Calculated properties

monoclinic ZrMgY2O6 [P21/c], free holes | HSE06 + SOC | thermoelectric power (TEP) at 900 K with doping of 1e+18 per cubic centimetre: 817 uV/K | thermoelectric power (TEP) at 900 K with doping of 1e+19 per cubic centimetre: 619 uV/K | thermoelectric power (TEP) at 900 K with doping of 1e+20 per cubic centimetre: 422 uV/K | thermoelectric power (TEP) at 900 K with doping of 1e+21 per cubic centimetre: 230 uV/K
hexagonal rubidium antimonide, free holes | r2SCAN + SOC (remark: The undoped crystal's own electrons and holes change the coefficient by 10 μV/K or more up to 10¹⁹ per cm³ at 600 K and up to 10²⁰ at 900 K, and the second set's often at heavier doping and lower temperature too. Those values, of which some even have their sign reversed, hang on the gap, and on giving electrons and holes the same relaxation time. r2SCAN usually makes a gap too narrow. HSE06 gives these bands a gap of 0.59 eV) | thermoelectric power (TEP) at 900 K with doping of 1e+18 per cubic centimetre: -215 uV/K | thermoelectric power (TEP) at 900 K with doping of 1e+19 per cubic centimetre: -215 uV/K | thermoelectric power (TEP) at 900 K with doping of 1e+20 per cubic centimetre: 173 uV/K | thermoelectric power (TEP) at 900 K with doping of 1e+21 per cubic centimetre: 207 uV/K
smithsonite (zinc carbonate) [R-3c], free holes | r2SCAN + SOC | thermoelectric power (TEP) at 900 K with doping of 1e+18 per cubic centimetre: 842 uV/K | thermoelectric power (TEP) at 900 K with doping of 1e+19 per cubic centimetre: 644 uV/K | thermoelectric power (TEP) at 900 K with doping of 1e+20 per cubic centimetre: 445 uV/K | thermoelectric power (TEP) at 900 K with doping of 1e+21 per cubic centimetre: 248 uV/K
cubic BeZn3Te4 [P-43m], electrons in the conduction band | HSE06 + SOC | thermoelectric power (TEP) at 900 K with doping of 1e+18 per cubic centimetre: -687 uV/K | thermoelectric power (TEP) at 900 K with doping of 1e+19 per cubic centimetre: -490 uV/K | thermoelectric power (TEP) at 900 K with doping of 1e+20 per cubic centimetre: -300 uV/K | thermoelectric power (TEP) at 900 K with doping of 1e+21 per cubic centimetre: -142 uV/K
tetragonal SnMgCu2Te4 [I-42m], electrons in the conduction band | HSE06 + SOC | thermoelectric power (TEP) at 900 K with doping of 1e+18 per cubic centimetre: -363 uV/K | thermoelectric power (TEP) at 900 K with doping of 1e+19 per cubic centimetre: -380 uV/K | thermoelectric power (TEP) at 900 K with doping of 1e+20 per cubic centimetre: -204 uV/K | thermoelectric power (TEP) at 900 K with doping of 1e+21 per cubic centimetre: -84 uV/K
tetragonal barium titanate [P4mm], free holes | r2SCAN + SOC | thermoelectric power (TEP) at 900 K with doping of 1e+18 per cubic centimetre: 763 uV/K | thermoelectric power (TEP) at 900 K with doping of 1e+19 per cubic centimetre: 565 uV/K | thermoelectric power (TEP) at 900 K with doping of 1e+20 per cubic centimetre: 368 uV/K | thermoelectric power (TEP) at 900 K with doping of 1e+21 per cubic centimetre: 178 uV/K
rhombohedral potassium niobate [R3m], free holes | HSE06 + SOC | thermoelectric power (TEP) at 900 K with doping of 1e+18 per cubic centimetre: 850 uV/K | thermoelectric power (TEP) at 900 K with doping of 1e+19 per cubic centimetre: 652 uV/K | thermoelectric power (TEP) at 900 K with doping of 1e+20 per cubic centimetre: 454 uV/K | thermoelectric power (TEP) at 900 K with doping of 1e+21 per cubic centimetre: 256 uV/K
α-selenium dioxide, electrons in the conduction band | HSE06 + SOC | thermoelectric power (TEP) at 900 K with doping of 1e+18 per cubic centimetre: -728 uV/K | thermoelectric power (TEP) at 900 K with doping of 1e+19 per cubic centimetre: -530 uV/K | thermoelectric power (TEP) at 900 K with doping of 1e+20 per cubic centimetre: -335 uV/K | thermoelectric power (TEP) at 900 K with doping of 1e+21 per cubic centimetre: -160 uV/K
trigonal zinc sulfide [P3m1], free holes | r2SCAN + SOC | thermoelectric power (TEP) at 900 K with doping of 1e+18 per cubic centimetre: 724 uV/K | thermoelectric power (TEP) at 900 K with doping of 1e+19 per cubic centimetre: 526 uV/K | thermoelectric power (TEP) at 900 K with doping of 1e+20 per cubic centimetre: 330 uV/K
SrBPO5 [P3121], holes | r2SCAN + SOC | thermoelectric power (TEP) at 900 K with doping of 1e+18 per cubic centimetre: 739 uV/K | thermoelectric power (TEP) at 900 K with doping of 1e+19 per cubic centimetre: 541 uV/K | thermoelectric power (TEP) at 900 K with doping of 1e+20 per cubic centimetre: 342 uV/K | thermoelectric power (TEP) at 900 K with doping of 1e+21 per cubic centimetre: 136 uV/K
cubic Rh4GaLiO8 [F-43m], free holes | r2SCAN + SOC (remark: The undoped crystal's own electrons and holes change the coefficient by 10 μV/K or more up to 10¹⁹ per cm³ at 900 K, and the second set's often at heavier doping and lower temperature too. Those values, of which some even have their sign reversed, hang on the gap, and on giving electrons and holes the same relaxation time. r2SCAN usually makes a gap too narrow. HSE06 gives these bands a gap of 2.67 eV; The holes are so heavy that they may hop rather than move in bands, which the calculation assumes) | thermoelectric power (TEP) at 900 K with doping of 1e+18 per cubic centimetre: -471 uV/K | thermoelectric power (TEP) at 900 K with doping of 1e+19 per cubic centimetre: 609 uV/K | thermoelectric power (TEP) at 900 K with doping of 1e+20 per cubic centimetre: 503 uV/K | thermoelectric power (TEP) at 900 K with doping of 1e+21 per cubic centimetre: 306 uV/K
tetragonal In2TeS2 [I41md], electrons in the conduction band | r2SCAN + SOC | thermoelectric power (TEP) at 900 K with doping of 1e+18 per cubic centimetre: -470 uV/K | thermoelectric power (TEP) at 900 K with doping of 1e+19 per cubic centimetre: -276 uV/K | thermoelectric power (TEP) at 900 K with doping of 1e+20 per cubic centimetre: -121 uV/K
tetragonal Ga2TeS4 [I4/m], free holes | r2SCAN + SOC | thermoelectric power (TEP) at 900 K with doping of 1e+18 per cubic centimetre: 726 uV/K | thermoelectric power (TEP) at 900 K with doping of 1e+19 per cubic centimetre: 528 uV/K | thermoelectric power (TEP) at 900 K with doping of 1e+20 per cubic centimetre: 333 uV/K | thermoelectric power (TEP) at 900 K with doping of 1e+21 per cubic centimetre: 153 uV/K
hexagonal barium zinc orthosilicate [P63], electrons in the conduction band | HSE06 + SOC | thermoelectric power (TEP) at 900 K with doping of 1e+18 per cubic centimetre: -542 uV/K | thermoelectric power (TEP) at 900 K with doping of 1e+19 per cubic centimetre: -346 uV/K | thermoelectric power (TEP) at 900 K with doping of 1e+20 per cubic centimetre: -163 uV/K
tetragonal InIr2Nb2Sb [I-42d], free holes | HSE06 + SOC | thermoelectric power (TEP) at 900 K with doping of 1e+18 per cubic centimetre: 577 uV/K | thermoelectric power (TEP) at 900 K with doping of 1e+19 per cubic centimetre: 452 uV/K | thermoelectric power (TEP) at 900 K with doping of 1e+20 per cubic centimetre: 267 uV/K | thermoelectric power (TEP) at 900 K with doping of 1e+21 per cubic centimetre: 134 uV/K
trigonal Cu2BaGeS4 [P3121], free holes | HSE06 + SOC | thermoelectric power (TEP) at 900 K with doping of 1e+18 per cubic centimetre: 684 uV/K | thermoelectric power (TEP) at 900 K with doping of 1e+19 per cubic centimetre: 486 uV/K | thermoelectric power (TEP) at 900 K with doping of 1e+20 per cubic centimetre: 292 uV/K | thermoelectric power (TEP) at 900 K with doping of 1e+21 per cubic centimetre: 129 uV/K
Sr(NH2)2 [I41/amd], electrons | HSE06 + SOC | thermoelectric power (TEP) at 900 K with doping of 1e+18 per cubic centimetre: -541 uV/K | thermoelectric power (TEP) at 900 K with doping of 1e+19 per cubic centimetre: -344 uV/K | thermoelectric power (TEP) at 900 K with doping of 1e+20 per cubic centimetre: -162 uV/K
Pb2O3 [Cmcm], electrons | r2SCAN + SOC | thermoelectric power (TEP) at 900 K with doping of 1e+18 per cubic centimetre: -555 uV/K | thermoelectric power (TEP) at 900 K with doping of 1e+19 per cubic centimetre: -362 uV/K | thermoelectric power (TEP) at 900 K with doping of 1e+20 per cubic centimetre: -179 uV/K | thermoelectric power (TEP) at 900 K with doping of 1e+21 per cubic centimetre: -74 uV/K
triclinic Cs2Al2O9P2 [P-1], free holes | r2SCAN + SOC (remark: The holes are so heavy that they may hop rather than move in bands, which the calculation assumes) | thermoelectric power (TEP) at 900 K with doping of 1e+18 per cubic centimetre: 848 uV/K | thermoelectric power (TEP) at 900 K with doping of 1e+19 per cubic centimetre: 650 uV/K | thermoelectric power (TEP) at 900 K with doping of 1e+20 per cubic centimetre: 452 uV/K | thermoelectric power (TEP) at 900 K with doping of 1e+21 per cubic centimetre: 253 uV/K
TlTi2C MAX phase, electrons in the conduction band | r2SCAN + SOC (remark: The undoped crystal's own electrons and holes change the coefficient by 10 μV/K or more up to 10²¹ per cm³ at 300 K, up to 10²¹ at 600 K and up to 10²¹ at 900 K, and the second set's often at heavier doping and lower temperature too. Those values, of which some even have their sign reversed, hang on the overlap, and on giving electrons and holes the same relaxation time. r2SCAN can close a real gap. HSE06 gives these bands no gap) | thermoelectric power (TEP) at 900 K with doping of 1e+18 per cubic centimetre: 29 uV/K | thermoelectric power (TEP) at 900 K with doping of 1e+19 per cubic centimetre: 29 uV/K | thermoelectric power (TEP) at 900 K with doping of 1e+20 per cubic centimetre: 29 uV/K | thermoelectric power (TEP) at 900 K with doping of 1e+21 per cubic centimetre: 28 uV/K
tetragonal SnMgTm [I4/mmm], electrons in the conduction band | DFT-HSE06 | thermoelectric power (TEP) at 900 K with doping of 1e+18 per cubic centimetre: -1 uV/K | thermoelectric power (TEP) at 900 K with doping of 1e+19 per cubic centimetre: -1 uV/K | thermoelectric power (TEP) at 900 K with doping of 1e+20 per cubic centimetre: -1 uV/K | thermoelectric power (TEP) at 900 K with doping of 1e+21 per cubic centimetre: -2 uV/K
hexagonal tricalcium silicate [P63mc], free holes | r2SCAN + SOC | thermoelectric power (TEP) at 900 K with doping of 1e+18 per cubic centimetre: 750 uV/K | thermoelectric power (TEP) at 900 K with doping of 1e+19 per cubic centimetre: 551 uV/K | thermoelectric power (TEP) at 900 K with doping of 1e+20 per cubic centimetre: 352 uV/K | thermoelectric power (TEP) at 900 K with doping of 1e+21 per cubic centimetre: 143 uV/K
alpha-zinc chloride, free holes | r2SCAN + SOC | thermoelectric power (TEP) at 900 K with doping of 1e+18 per cubic centimetre: 828 uV/K | thermoelectric power (TEP) at 900 K with doping of 1e+19 per cubic centimetre: 630 uV/K | thermoelectric power (TEP) at 900 K with doping of 1e+20 per cubic centimetre: 432 uV/K | thermoelectric power (TEP) at 900 K with doping of 1e+21 per cubic centimetre: 239 uV/K
monoclinic AlCaLiN2 [P21/c], free holes | r2SCAN + SOC | thermoelectric power (TEP) at 900 K with doping of 1e+18 per cubic centimetre: 825 uV/K | thermoelectric power (TEP) at 900 K with doping of 1e+19 per cubic centimetre: 627 uV/K | thermoelectric power (TEP) at 900 K with doping of 1e+20 per cubic centimetre: 429 uV/K | thermoelectric power (TEP) at 900 K with doping of 1e+21 per cubic centimetre: 235 uV/K